DFT results

Task: estimate the BLYP result for BiKSe$_2$ [R3m, no. 160].
Answer: mean electron mass 0.19 m_e

Task: estimate the PBEsol result for InSc$_2$Y$_3$N$_6$ [Pmm2, no. 25] (remark: doubtful).
Answer: mean electron mass 0.21 m_e

Q: What does r2SCAN give for Rb2Cd2OSeS [P-1, No. 2]?
A: The mean electron mass is 0.25 m_e.

Q: What does rVV10 give for a free-standing 2D crystal of Tl$_5$ScS$_4$ [C2/m, no. 12] (1 monolayer) (remark: doubtful: the gap is so narrow that the bands may be inverted)?
A: The mean electron mass is 0.27 m_e.

Task: estimate the rev-vdW-DF2 result for ordered SnSe$_{0.625}$S$_{0.375}$ [P1, no. 1].
Answer: mean electron mass 0.20 m_e

Q: What does MS0 give for Be$_2$CdSe$_3$ [Cc, no. 9]?
A: The mean electron mass is 0.24 m_e.

Q: What does r2SCAN+D3(BJ) give for LaBaNO [Pca2$_1$, no. 29] (remark: doubtful: it relaxed to a cell whose proportions differ from the given one's by over 8%)?
A: The mean electron mass is 0.46 m_e.

Q: What does r2SCAN give for In$_2$BeGeN$_4$ [I$\bar{4}$2m, no. 121]?
A: The mean electron mass is 0.15 m_e.

Task: estimate the PBEsol result for BiCsSSe [R3m, no. 160].
Answer: mean electron mass 0.19 m_e

Q: What does LDA give for AgBC$_4$N$_4$ [P$\bar{4}$3m, no. 215]?
A: The mean electron mass is 2.93 m_e.

When SiO2 (amorphous) is measured, the electron mass is 0.5 m_e (film, tunnelling effective mass, thermally grown thin oxide, Fowler-Nordheim tunnelling).
Task: estimate the mTASK result for SiO2 [P1].
Answer: mean electron mass 0.59 m_e

Q: What does r2SCAN+D3(BJ) give for AuAgAsPO$_4$ [Pm, no. 6] (remark: doubtful)?
A: The mean electron mass is 0.88 m_e.

Task: estimate the r2SCAN result for Cs3K3H4F2 [C2] (remark: doubtful).
Answer: mean electron mass 0.81 m_e

Q: What does r2SCAN+rVV10 give for Sn2Ge3SeTe4 [R3m]?
A: The mean electron mass is 0.29 m_e.

Q: What does PBEsol give for InK$_4$Br$_5$ [I4/m, no. 87]?
A: The mean electron mass is 0.49 m_e.

Task: estimate the r2SCAN result for ordered AlP$_{0.4}$Sb$_{0.6}$ [Imm2, no. 44].
Answer: mean electron mass 0.36 m_e

Q: What does BLYP give for ordered CdS$_{0.75}$Te$_{0.25}$ [Cm, no. 8]?
A: The mean electron mass is 0.10 m_e.

Q: What does OFR2 give for SnLi$_2$K$_2$Te$_4$ [Fmm2, no. 42]?
A: The mean electron mass is 0.45 m_e.

Q: What does r2SCAN+D3(BJ)-ATM give for KCuS [Pnma]?
A: The mean electron mass is 0.51 m_e.

Q: What does PBEsol give for Ga$_2$ScF$_9$ [P$\bar{3}$m1, no. 164]?
A: The mean electron mass is 0.58 m_e.

Task: estimate the BEEF-vdW result for lithium aluminum diselenide (LiAlSe2) [I-42d].
Answer: mean electron mass 0.27 m_e

Task: estimate the SCAN+rVV10 result for Zn$_3$AsPO$_8$ [P1, no. 1].
Answer: mean electron mass 0.38 m_e

Q: What does r2SCAN+rVV10 give for PdTeO$_3$ [C2/m, no. 12] (remark: doubtful)?
A: The mean electron mass is 0.78 m_e.

Q: What does PBEsol+D3(BJ) give for a free-standing 2D crystal of ZnTe [R$\bar{3}$m, no. 166] (1 monolayer)?
A: The mean electron mass is 0.09 m_e.

Task: estimate the r2SCAN result for RbInBr2 [C2/c].
Answer: mean electron mass 0.60 m_e

Q: What does HSE06 give for Na$_4$Rb$_2$AsP [Pmm2, no. 25]?
A: The mean electron mass is 0.13 m_e.

Task: estimate the HISS result for SrSbS$_2$I [P2$_1$/m, no. 11].
Answer: mean electron mass 0.34 m_e

Q: What does HSE06 give for ordered ZnAs$_{0.25}$P$_{1.75}$ [P1, no. 1]?
A: The mean electron mass is 0.46 m_e.

Q: What does PBEsol give for MgBeZn2O4 [I-42m]?
A: The mean electron mass is 0.29 m_e.

Q: What does PBEsol give for ordered K$_{2.5}$Li$_{0.5}$Sb [R$\bar{3}$m, no. 166]?
A: The mean electron mass is 0.13 m_e.

Task: estimate the PBEsol result for MoLu$_2$O$_6$ [I$\bar{4}$2m, no. 121].
Answer: mean electron mass 2.48 m_e

When In0.6Ga0.4As (alloy, F-43m) is measured, the electron mass is 0.038 m_e (300 K, n-type, n = 1e18 to 1e19 cm-3, infrared reflectivity).
Task: estimate the mBEEF result for ordered In$_{0.6}$Ga$_{0.4}$As [C2, no. 5] (remark: doubtful: the gap is so narrow that the bands may be inverted).
Answer: mean electron mass 0.02 m_e